Formula	Symmetry	expt.	Functional	Result
orthorhombic Ag8GeS6	Pna2_1, #33	band gap = 1.39 eV (single crystal, photocurrent quantum yield spectra)	PBE0	calculated VBM–CBM gap 2.19 eV
triclinic SnAu2K2S4	P-1, #2	-	r2SCAN+rVV10	E_form -0.78 eV/atom
dimorphite (tetraarsenic trisulfide)	-	-	r2SCAN+rVV10	atomization energy per atom 3.19 eV/atom
LaIr2	Fd-3m	-	optB88-vdW	E_form -0.80 eV/atom